First-principles data

Calculations on Ba6RhP in R-3 with r2SCAN yield an interstitial electron count per f.u. of 0.12.
With r2SCAN, we obtain for RhPt2Zn3 in P4/mmm a ratio of absorption cross-section to particle volume for a small sphere suspended in water at wavelengths of 400 to 700 nm of 19 μm²/μm³ and a ratio of absorption cross-section to particle volume for a small sphere suspended in water at wavelengths of 700 to 1350 nm of 5.2 μm²/μm³.
Calculations on CsPb2ScBr8 in P-1 with r2SCAN+rVV10 yield an atomic volume of 34.2 A^3/atom.
Calculations on Cs2CeHo2S6 in C2/m with r2SCAN+rVV10 (remark: 4f levels left out) yield a calculated band-gap energy of 1.48 eV.
With r2SCAN shifted to the HSE06 gap, we obtain for LaYF6 in P42/m a direct absorption onset at α = 1 μm⁻¹ of 9.45 eV, a calculated excess of the optical onset over the energy gap of 0.10 eV, a direct absorption onset at α = 10 μm⁻¹ of 9.69 eV, an absorption coefficient at 589 nm from direct transitions of 0.00 per μm and an ideal solar cell efficiency for a 0.5 μm thick absorber with direct absorption only of 0.0 %.
With r2SCAN, we obtain for Ca2Rh3Si5 in C2/c a single-crystal elastic constant C46 of -12.4 GPa.
With r2SCAN, we obtain for MgAg4Au2 in P1 a calculated band-gap energy of 0.00 eV.
Calculations on tin-119 Mössbauer spectra of Rb3PbSn2Cl9 in P-3m1 with r2SCAN+rVV10 yield a Sn Mössbauer isomer shift with respect to CaSnO3 or SnO2 of 4.23 mm/s, a tin quadrupole splitting Δ of -0.02 mm/s, a zz component of the Sn electric-field-gradient tensor in its principal axis system of 0.29 ×10²¹ V/m² and an asymmetry parameter η of the Sn EFG tensor of 0.00.
With r2SCAN + spin-orbit coupling, we obtain for C20H22N8Pd in P-1 a spin splitting of the valence band of 0.00 meV, a coefficient α of the SOC-induced valence-band spin splitting of 0.00 eV Å, a conduction band spin-splitting energy of 0.00 meV and a spin-splitting coefficient αCB of 0.00 eV Å.
With r2SCAN shifted to the HSE06 gap, we obtain for Na8GeSi6O18 in R-3m an index of refraction at 589 nm for light polarized perpendicular to the c-axis of 1.58 and a refractive index at 589 nm for light polarized along c of 1.59.
With r2SCAN, we obtain for La2RhPt3Sn4 in P-4m2 a color coordinate L* of 76, a CIE a* of -4, a CIELAB b* of 11 and a C* (CIELAB color) of 12.
With r2SCAN + spin-orbit coupling, we obtain for C20H22Cl2N2O6PdS2 in P-1 a r2SCAN+SOC band gap of 1.35 eV.
With r2SCAN, we obtain for Y3Mg3Ag2Zn in P-62m a (ρλ)_max (worst transport axis) of 30.2 ×10⁻¹⁶ Ω m².
Calculations on Y2Pt4ZnAl3 in P-4m2 with r2SCAN yield a total DOS at the Fermi energy calculated with SOC of 0.45 per eV per atom and a cohesion energy calculated with SO coupling of 5.21 eV atom⁻¹.
With r2SCAN+U shifted to the HSE06 gap, we obtain for Tl3MgNi2F9 in P-3m1 a direct absorption onset at α = 1 μm⁻¹ of 4.85 eV, a calculated excess of the optical onset over the energy gap of 0.19 eV, a direct absorption onset at α = 10 μm⁻¹ of 4.94 eV, an absorption coefficient at 589 nm from direct transitions of 0.00 per μm and an ideal solar cell efficiency for a 0.5 μm thick absorber with direct absorption only of 0.0 %.
With r2SCAN, we obtain for Y10Ge3As3 in P-62m an Y 4d orbital occupancy per atom of 2.1, a normalized first moment of the occupied Y 4d projected density of states about EF of -2.07 eV, a Ge 4s orbital occupancy per atom of 1.4, a normalized first moment of the occupied Ge 4s projected density of states about EF of -8.59 eV, a Ge 4p orbital occupancy per atom of 3.2 and a normalized first moment of the occupied Ge 4p projected density of states about EF of -2.29 eV.